First-principles data

Within r2SCAN, Y2Pd5Ga5 in Pmmm is found to have an imaginary part of the interband dielectric function at 0.5 eV of 111, an imaginary part of the interband dielectric function at 0.75 eV of 62, an imaginary part of the interband dielectric function at 1 eV of 29, an imaginary part of the interband dielectric function at 1.25 eV of 16, an imaginary part of the interband dielectric function at 1.5 eV of 11 and an imaginary part of the interband dielectric function at 2 eV of 8.6.
La8PdAg2 in C2/m was studied in r2SCAN, where its imaginary part of the interband dielectric function at 3 eV equals 8.7 and its imaginary part of the interband dielectric function at 5 eV equals 4.3.
Within r2SCAN, Cu2TiTe3 in C2/m is found to have an imaginary part of the interband dielectric function at 3 eV of 9.7 and an imaginary part of the interband dielectric function at 5 eV of 8.1.
Ta2Fe in I4/mmm was studied in r2SCAN, where its imaginary part of the interband dielectric function at 3 eV equals 22 and its imaginary part of the interband dielectric function at 5 eV equals 12.
Nb5Rh in Cmmm was studied in r2SCAN, where its imaginary part of the interband dielectric function at 3 eV equals 16 and its imaginary part of the interband dielectric function at 5 eV equals 16.
Within r2SCAN, Pt6AuIn in P4/mmm is found to have an imaginary part of the interband dielectric function at 3 eV of 12 and an imaginary part of the interband dielectric function at 5 eV of 5.4.
Within r2SCAN, CaPt5Si2 in Immm is found to have an imaginary part of the interband dielectric function at 0.5 eV of 30, an imaginary part of the interband dielectric function at 0.75 eV of 41, an imaginary part of the interband dielectric function at 1 eV of 36, an imaginary part of the interband dielectric function at 1.25 eV of 31, an imaginary part of the interband dielectric function at 1.5 eV of 26 and an imaginary part of the interband dielectric function at 2 eV of 19.
Sr2MgCu3Sb4 in P-4m2 was studied in r2SCAN, where its imaginary part of the interband dielectric function at 0.5 eV equals 1.7, its imaginary part of the interband dielectric function at 0.75 eV equals 3.1, its imaginary part of the interband dielectric function at 1 eV equals 4.4, its imaginary part of the interband dielectric function at 1.25 eV equals 5.0, its imaginary part of the interband dielectric function at 1.5 eV equals 4.7 and its imaginary part of the interband dielectric function at 2 eV equals 8.5.
Within r2SCAN, Zr6IrAs2 in P-62m is found to have an imaginary part of the interband dielectric function at 0.5 eV of 57, an imaginary part of the interband dielectric function at 0.75 eV of 48, an imaginary part of the interband dielectric function at 1 eV of 32, an imaginary part of the interband dielectric function at 1.25 eV of 30, an imaginary part of the interband dielectric function at 1.5 eV of 33 and an imaginary part of the interband dielectric function at 2 eV of 21.
Within r2SCAN, Zr2Ni3Ga in P63/mmc is found to have an imaginary part of the interband dielectric function at 3 eV of 14 and an imaginary part of the interband dielectric function at 5 eV of 7.3.
Within r2SCAN, Pd8CuZn2 in C2/m is found to have an imaginary part of the interband dielectric function at 0.5 eV of 89, an imaginary part of the interband dielectric function at 0.75 eV of 67, an imaginary part of the interband dielectric function at 1 eV of 51, an imaginary part of the interband dielectric function at 1.25 eV of 35, an imaginary part of the interband dielectric function at 1.5 eV of 27 and an imaginary part of the interband dielectric function at 2 eV of 19.
MgCu5Zn4 in P4/mmm was studied in r2SCAN, where its imaginary part of the interband dielectric function at 0.5 eV equals 50, its imaginary part of the interband dielectric function at 0.75 eV equals 16, its imaginary part of the interband dielectric function at 1 eV equals 5.4, its imaginary part of the interband dielectric function at 1.25 eV equals 2.7, its imaginary part of the interband dielectric function at 1.5 eV equals 1.7 and its imaginary part of the interband dielectric function at 2 eV equals 1.2.
Within r²SCAN+rVV10, KTlAgCl4 in Cmcm is found to have an imaginary part of the interband dielectric function at 3 eV of 0.62 and an imaginary part of the interband dielectric function at 5 eV of 1.8.
Within r2SCAN, LaIrC2 in Amm2 is found to have an imaginary part of the interband dielectric function at 3 eV of 11 and an imaginary part of the interband dielectric function at 5 eV of 7.0.
Within r2SCAN, Y5Si2B8 in P4/mbm is found to have an imaginary part of the interband dielectric function at 3 eV of 12 and an imaginary part of the interband dielectric function at 5 eV of 8.4.
Y4Ru2Cu in R-3m was studied in r2SCAN, where its imaginary part of the interband dielectric function at 0.5 eV equals 53, its imaginary part of the interband dielectric function at 0.75 eV equals 47, its imaginary part of the interband dielectric function at 1 eV equals 39, its imaginary part of the interband dielectric function at 1.25 eV equals 28, its imaginary part of the interband dielectric function at 1.5 eV equals 27 and its imaginary part of the interband dielectric function at 2 eV equals 20.